First-principles data

Compound  Symmetry  Case  Functional  Remark  Highest optical phonon frequency at Γ [1/cm]
Ga1 P1 Sc2  Cmcm  -0.5% biaxial strain in the (001) plane  DFT-PBEsol  without LO-TO splitting  384